Relaxed structures from a DFT study of PH3 adsorbed on Ge(111), with one Cl on each top Ge atom

They can include metastable forms and reference structures, such as a clean host or a free molecule. Learned potentials proposed many of the starting structures, and made any amorphous part.

A slab (Cl9Ge54H12P), relaxed in r2SCAN+rVV10 with the first 27 atoms held:
76
Lattice="11.9997 0 0 -5.9999 10.3921 0 0 0 28" pbc="T T F"
H 0 0 5
H 4 0 5
H 8 0 5
H -2 3.464 5
H 2 3.464 5
H 6 3.464 5
H -4 6.928 5
H 0 6.928 5
H 4 6.928 5
Ge 0 0 6.541
Ge 4 0 6.541
Ge 8 0 6.541
Ge -2 3.464 6.541
Ge 2 3.464 6.541
Ge 6 3.464 6.541
Ge -4 6.928 6.541
Ge 0 6.928 6.541
Ge 4 6.928 6.541
Ge 0 2.309 7.357
Ge 4 2.309 7.357
Ge 8 2.309 7.357
Ge -2 5.773 7.357
Ge 2 5.773 7.357
Ge 6 5.773 7.357
Ge -4 9.237 7.357
Ge 0 9.237 7.357
Ge 4 9.237 7.357
Ge 0.004 2.307 9.793
Ge 4.002 2.308 9.793
Ge 8.003 2.308 9.793
Ge -1.998 5.771 9.793
Ge 2.003 5.772 9.793
Ge 6.002 5.771 9.793
Ge -3.998 9.236 9.793
Ge 0.002 9.236 9.793
Ge 4.003 9.236 9.793
Ge 2.005 1.151 10.616
Ge 6.004 1.152 10.613
Ge 10.005 1.152 10.613
Ge 0.004 4.615 10.612
Ge 4.004 4.617 10.615
Ge 8.004 4.616 10.614
Ge -1.996 8.08 10.612
Ge 2.004 8.08 10.613
Ge 6.003 8.08 10.615
Ge 2.006 1.15 13.065
Ge 6.006 1.152 13.061
Ge 10.005 1.151 13.06
Ge 0.005 4.613 13.06
Ge 4.005 4.616 13.064
Ge 8.005 4.615 13.063
Ge -1.996 8.079 13.06
Ge 2.004 8.08 13.06
Ge 6.004 8.079 13.064
Ge -1.993 3.459 13.84
Ge 2.007 3.459 13.84
Ge 6.007 3.459 13.841
Ge -3.993 6.923 13.84
Ge 0.006 6.921 13.833
Ge 4.004 6.925 13.841
Ge -5.994 10.388 13.841
Ge -1.991 10.386 13.84
Ge 2.007 10.389 13.837
Cl 8.016 0.005 15.993
Cl -1.988 3.457 15.994
Cl 2.01 3.459 15.995
Cl 6.012 3.455 15.995
Cl -3.987 6.923 15.995
Cl 0.011 6.923 15.989
Cl 3.999 6.93 15.997
Cl -5.992 10.385 15.995
Cl -1.977 10.381 15.996
H 1.709 7.918 18.453
H -0.084 8.928 18.452
P 1.168 9.055 19.106
H 0.746 8.305 20.235

A slab (Cl9Ge54H12P), relaxed in r2SCAN+rVV10 with the first 27 atoms held:
76
Lattice="11.9997 0 0 -5.9999 10.3921 0 0 0 28" pbc="T T F"
H 0 0 5
H 4 0 5
H 8 0 5
H -2 3.464 5
H 2 3.464 5
H 6 3.464 5
H -4 6.928 5
H 0 6.928 5
H 4 6.928 5
Ge 0 0 6.541
Ge 4 0 6.541
Ge 8 0 6.541
Ge -2 3.464 6.541
Ge 2 3.464 6.541
Ge 6 3.464 6.541
Ge -4 6.928 6.541
Ge 0 6.928 6.541
Ge 4 6.928 6.541
Ge 0 2.309 7.357
Ge 4 2.309 7.357
Ge 8 2.309 7.357
Ge -2 5.773 7.357
Ge 2 5.773 7.357
Ge 6 5.773 7.357
Ge -4 9.237 7.357
Ge 0 9.237 7.357
Ge 4 9.237 7.357
Ge 0.003 2.307 9.793
Ge 4.003 2.307 9.793
Ge 8.002 2.307 9.793
Ge -1.998 5.772 9.793
Ge 2.002 5.771 9.793
Ge 6.003 5.771 9.793
Ge -3.996 9.235 9.793
Ge 0.002 9.236 9.794
Ge 4.003 9.235 9.793
Ge 2.004 1.151 10.612
Ge 6.004 1.152 10.615
Ge 10.004 1.152 10.614
Ge 0.003 4.616 10.612
Ge 4.004 4.616 10.612
Ge 8.004 4.616 10.615
Ge -1.995 8.079 10.616
Ge 2.004 8.08 10.613
Ge 6.005 8.08 10.613
Ge 2.005 1.149 13.06
Ge 6.005 1.151 13.064
Ge 10.005 1.151 13.062
Ge 0.004 4.614 13.06
Ge 4.004 4.616 13.059
Ge 8.004 4.615 13.063
Ge -1.994 8.078 13.066
Ge 2.006 8.079 13.062
Ge 6.006 8.079 13.06
Ge -1.994 3.459 13.84
Ge 2.006 3.458 13.832
Ge 6.004 3.461 13.84
Ge -3.994 6.923 13.842
Ge 0.009 6.922 13.841
Ge 4.008 6.924 13.837
Ge -5.993 10.386 13.84
Ge -1.993 10.388 13.841
Ge 2.007 10.387 13.84
Cl -1.989 3.458 15.994
Cl 2.011 3.457 15.988
Cl 6.002 3.466 15.996
Cl -3.992 6.92 15.996
Cl 0.023 6.915 15.996
Cl 4.023 6.922 15.993
Cl -5.988 10.383 15.994
Cl -1.989 10.389 15.996
Cl 2.012 10.383 15.995
H 3.848 4.189 18.424
H 2.194 5.41 18.529
P 3.492 5.383 19.102
H 3.053 4.691 20.261

A slab (Cl9Ge54H12P), relaxed in r2SCAN+rVV10 with the first 27 atoms held:
76
Lattice="11.9997 0 0 -5.9999 10.3921 0 0 0 28" pbc="T T F"
H 0 0 5
H 4 0 5
H 8 0 5
H -2 3.464 5
H 2 3.464 5
H 6 3.464 5
H -4 6.928 5
H 0 6.928 5
H 4 6.928 5
Ge 0 0 6.541
Ge 4 0 6.541
Ge 8 0 6.541
Ge -2 3.464 6.541
Ge 2 3.464 6.541
Ge 6 3.464 6.541
Ge -4 6.928 6.541
Ge 0 6.928 6.541
Ge 4 6.928 6.541
Ge 0 2.309 7.357
Ge 4 2.309 7.357
Ge 8 2.309 7.357
Ge -2 5.773 7.357
Ge 2 5.773 7.357
Ge 6 5.773 7.357
Ge -4 9.237 7.357
Ge 0 9.237 7.357
Ge 4 9.237 7.357
Ge 0.003 2.307 9.793
Ge 4.003 2.307 9.793
Ge 8.003 2.307 9.793
Ge -1.997 5.771 9.793
Ge 2.004 5.771 9.792
Ge 6.004 5.771 9.793
Ge -3.997 9.236 9.793
Ge 0.003 9.235 9.793
Ge 4.003 9.235 9.793
Ge 2.005 1.152 10.614
Ge 6.005 1.151 10.614
Ge 10.004 1.151 10.615
Ge 0.005 4.615 10.612
Ge 4.006 4.615 10.611
Ge 8.005 4.615 10.614
Ge -1.996 8.08 10.613
Ge 2.005 8.079 10.612
Ge 6.005 8.08 10.614
Ge 2.007 1.151 13.062
Ge 6.007 1.151 13.063
Ge 10.006 1.151 13.064
Ge 0.007 4.614 13.06
Ge 4.007 4.615 13.058
Ge 8.006 4.615 13.063
Ge -1.995 8.079 13.06
Ge 2.008 8.079 13.059
Ge 6.007 8.079 13.062
Ge -1.991 3.46 13.839
Ge 2.01 3.46 13.837
Ge 6.007 3.46 13.841
Ge -3.992 6.923 13.839
Ge 0.008 6.924 13.832
Ge 4.008 6.923 13.837
Ge -5.991 10.387 13.839
Ge -1.992 10.387 13.839
Ge 2.008 10.386 13.84
Cl -1.981 3.46 15.995
Cl 2.023 3.469 15.992
Cl 6.009 3.458 15.994
Cl -3.988 6.921 15.994
Cl 0.013 6.92 15.988
Cl 4.006 6.904 15.991
Cl -5.987 10.384 15.994
Cl -1.988 10.385 15.994
Cl 2.013 10.375 15.995
H 0.893 5.277 18.596
H 1.807 7.121 18.613
P 2.126 5.81 19.053
H 1.627 6.046 20.361

A slab (Cl9Ge54H12P), relaxed in r2SCAN+rVV10 with the first 27 atoms held:
76
Lattice="11.9997 0 0 -5.9999 10.3921 0 0 0 28" pbc="T T F"
H 0 0 5
H 4 0 5
H 8 0 5
H -2 3.464 5
H 2 3.464 5
H 6 3.464 5
H -4 6.928 5
H 0 6.928 5
H 4 6.928 5
Ge 0 0 6.541
Ge 4 0 6.541
Ge 8 0 6.541
Ge -2 3.464 6.541
Ge 2 3.464 6.541
Ge 6 3.464 6.541
Ge -4 6.928 6.541
Ge 0 6.928 6.541
Ge 4 6.928 6.541
Ge 0 2.309 7.357
Ge 4 2.309 7.357
Ge 8 2.309 7.357
Ge -2 5.773 7.357
Ge 2 5.773 7.357
Ge 6 5.773 7.357
Ge -4 9.237 7.357
Ge 0 9.237 7.357
Ge 4 9.237 7.357
Ge 0.002 2.308 9.793
Ge 4.003 2.308 9.793
Ge 8.002 2.307 9.793
Ge -1.997 5.77 9.793
Ge 2.003 5.771 9.793
Ge 6.003 5.771 9.793
Ge -3.997 9.236 9.792
Ge 0.003 9.235 9.793
Ge 4.002 9.236 9.793
Ge 2.004 1.152 10.612
Ge 6.004 1.151 10.614
Ge 10.004 1.152 10.614
Ge 0.005 4.616 10.615
Ge 4.004 4.616 10.615
Ge 8.004 4.615 10.613
Ge -1.996 8.079 10.611
Ge 2.005 8.08 10.615
Ge 6.004 8.08 10.613
Ge 2.008 1.151 13.059
Ge 6.006 1.151 13.063
Ge 10.006 1.151 13.062
Ge 0.007 4.616 13.064
Ge 4.006 4.615 13.063
Ge 8.006 4.615 13.062
Ge -1.992 8.081 13.057
Ge 2.006 8.079 13.063
Ge 6.006 8.08 13.061
Ge -1.992 3.46 13.839
Ge 2.008 3.459 13.84
Ge 6.008 3.46 13.84
Ge -3.99 6.925 13.834
Ge 0.007 6.925 13.839
Ge 4.009 6.924 13.84
Ge -5.99 10.389 13.836
Ge -1.992 10.387 13.839
Ge 2.007 10.388 13.84
Cl -1.989 3.457 15.994
Cl 2.013 3.451 15.994
Cl 6.01 3.454 15.994
Cl -3.988 6.921 15.992
Cl 0.006 6.927 15.995
Cl 4.019 6.926 15.996
Cl -5.981 10.385 15.992
Cl -2.012 10.368 15.992
Cl 2.008 10.385 15.995
H -4.521 9.037 18.39
H -2.898 7.882 18.905
P -3.298 9.232 19.082
H -3.88 8.971 20.351
